Computed values

According to r2SCAN, Y2RhAu [P4/mmm] has a CIELAB lightness of 72, a CIELAB a* of 6, a CIE 1976 b* coordinate of 5 and a CIELAB chroma of 8.
At the r2SCAN level, NbIrAl2 [P4/mmm] shows a CIELAB lightness of 77, a CIELAB a* of 3, a CIE 1976 b* coordinate of 0.00 and a CIELAB chroma of 3.
According to r2SCAN, Pt3 Sc4 [R-3m] has a CIELAB lightness of 76, a CIELAB a* of -1, a CIE 1976 b* coordinate of 23 and a CIELAB chroma of 23.
According to r2SCAN, Ir3 Sc1 Si7 [R-3c] has a CIELAB lightness of 74, a CIELAB a* of -2, a CIE 1976 b* coordinate of 0.00 and a CIELAB chroma of 2.
At the r2SCAN level, Ge4 Ir1 Ni3 [Pm] shows a CIELAB lightness of 77, a CIELAB a* of 0.00, a CIE 1976 b* coordinate of 3 and a CIELAB chroma of 3.
According to r2SCAN, Cr4 Hf1 V1 [F-43m] has a CIELAB lightness of 86, a CIELAB a* of 0.00, a CIE 1976 b* coordinate of 2 and a CIELAB chroma of 2.
At the r2SCAN level, AcCdSi [Imma] shows a CIELAB lightness of 77, a CIELAB a* of -3, a CIE 1976 b* coordinate of 7 and a CIELAB chroma of 8.
According to r2SCAN, HfPt12In3 [P4/mmm] has a CIELAB lightness of 84, a CIELAB a* of -6, a CIE 1976 b* coordinate of 4 and a CIELAB chroma of 7.
At the r2SCAN level, Sc5TiRu6 [Immm] shows a CIELAB lightness of 72, a CIELAB a* of -2, a CIE 1976 b* coordinate of -3 and a CIELAB chroma of 4.
According to r2SCAN, Hf2Ni3PdAl2 [P-4m2] has a CIELAB lightness of 69, a CIELAB a* of -2, a CIE 1976 b* coordinate of -2 and a CIELAB chroma of 3.
At the r2SCAN level, Ni9 Sb2 Sn1 [P4/mmm] shows a CIELAB lightness of 82, a CIELAB a* of 1, a CIE 1976 b* coordinate of 13 and a CIELAB chroma of 13.
At the r2SCAN level, Cu2 S3 Sn1 [Imm2] shows a CIELAB lightness of 57, a CIELAB a* of 0.00, a CIE 1976 b* coordinate of -1 and a CIELAB chroma of 1.
According to r2SCAN, Hf1 Pd12 Sn3 [P4/mmm] has a CIELAB lightness of 84, a CIELAB a* of 0.00, a CIE 1976 b* coordinate of 3 and a CIELAB chroma of 3.
At the r2SCAN level, Al7 Cu5 Y1 [Imm2] shows a CIELAB lightness of 83, a CIELAB a* of 0.00, a CIE 1976 b* coordinate of 0.00 and a CIELAB chroma of 0.00.
According to r2SCAN, Al4 Sr3 Zn4 [I-43m] has a CIELAB lightness of 82, a CIELAB a* of -1, a CIE 1976 b* coordinate of 4 and a CIELAB chroma of 4.
According to r2SCAN, Ca6 Mg2 O1 [Fm-3m] has a CIELAB lightness of 83, a CIELAB a* of -4, a CIE 1976 b* coordinate of 3 and a CIELAB chroma of 5.
According to r2SCAN, Mo1 Ta2 V1 [P4/mmm] has a CIELAB lightness of 77, a CIELAB a* of 1, a CIE 1976 b* coordinate of 0.00 and a CIELAB chroma of 1.
According to r2SCAN, Ca2Ru2Al [Immm] has a CIELAB lightness of 79, a CIELAB a* of -1, a CIE 1976 b* coordinate of 6 and a CIELAB chroma of 6.
According to r2SCAN, Al4 Ca2 Sr1 [Immm] has a CIELAB lightness of 81, a CIELAB a* of 3, a CIE 1976 b* coordinate of 9 and a CIELAB chroma of 10.
At the r2SCAN level, Ag1 Au6 Zn2 [C2/m] shows a CIELAB lightness of 89, a CIELAB a* of 4, a CIE 1976 b* coordinate of 22 and a CIELAB chroma of 22.
At the r2SCAN level, Ba1 Ge1 Pt2 Sb1 [P2<sub>1</sub>/m] shows a CIELAB lightness of 76, a CIELAB a* of 3, a CIE 1976 b* coordinate of 16 and a CIELAB chroma of 16.
According to r2SCAN, Ni3 Pt1 Sn4 Sr2 [P-4m2] has a CIELAB lightness of 77, a CIELAB a* of 2, a CIE 1976 b* coordinate of 9 and a CIELAB chroma of 9.
At the r2SCAN level, PdRh2Te2 [Ibam] shows a CIELAB lightness of 80, a CIELAB a* of 0.00, a CIE 1976 b* coordinate of 2 and a CIELAB chroma of 2.
According to r2SCAN, Ba4 Ni1 Zn3 [Pmm2] has a CIELAB lightness of 81, a CIELAB a* of -1, a CIE 1976 b* coordinate of 5 and a CIELAB chroma of 5.
At the r2SCAN level, Au3 Ba2 In1 [Fmmm] shows a CIELAB lightness of 79, a CIELAB a* of -3, a CIE 1976 b* coordinate of 7 and a CIELAB chroma of 7.
At the r2SCAN level, Al9 Sc2 Y1 [P4/mmm] shows a CIELAB lightness of 83, a CIELAB a* of -2, a CIE 1976 b* coordinate of 0.00 and a CIELAB chroma of 2.
According to r2SCAN, Ru4AuAl5 [P4/mmm] has a CIELAB lightness of 70, a CIELAB a* of -3, a CIE 1976 b* coordinate of -1 and a CIELAB chroma of 3.
According to r2SCAN, Au3 Ca2 In4 Si2 [Cmmm] has a CIELAB lightness of 79, a CIELAB a* of 1, a CIE 1976 b* coordinate of -3 and a CIELAB chroma of 3.
At the r2SCAN level, Zr6CoSe2 [P-62m] shows a CIELAB lightness of 80, a CIELAB a* of 1, a CIE 1976 b* coordinate of 4 and a CIELAB chroma of 4.
At the r2SCAN level, Ti3PdN [I4/mcm] shows a CIELAB lightness of 75, a CIELAB a* of 2, a CIE 1976 b* coordinate of -2 and a CIELAB chroma of 3.
At the r2SCAN level, Ca3 Ga8 Pd3 [C2/m] shows a CIELAB lightness of 83, a CIELAB a* of -1, a CIE 1976 b* coordinate of 4 and a CIELAB chroma of 4.
According to r2SCAN, Mg3In5Ga3 [P-62m] has a CIELAB lightness of 95, a CIELAB a* of 0.00, a CIE 1976 b* coordinate of 2 and a CIELAB chroma of 2.